Calculated properties

theta-aluminium oxide, N_O, q = +2, 3-coordinate O site, point group C1
functional: r²SCAN
nitrogen–oxygen bond distance in the defect center: 1.399 Å
net integrated spin magnetization: 1 μB

monoclinic zirconium oxide, (N_O + Ge_Zr) complex, q = +1, 3-coordinate O site, point group C1
functional: PBEsol at r2SCAN's lattice
nitrogen–oxygen bond distance in the defect center: 1.470 Å

cubic indium sesquioxide, (N_O + Mg_In) complex, q = +1, point group C1
functional: r²SCAN
nitrogen–oxygen bond distance in the defect center: 1.383 Å
interatomic distance d_Mg–O from the defect Mg, averaged over 2 adjacent O atoms: 2.020 Å
net integrated spin magnetization: 1 μB

o-hafnium dioxide in Pca2₁, orthorhombic, (Sc_Hf + N_O) complex, q = 0, 3-coordinate O site, point group C1
functional: RPBE at r2SCAN's lattice
nitrogen–oxygen bond distance in the defect center: 1.537 Å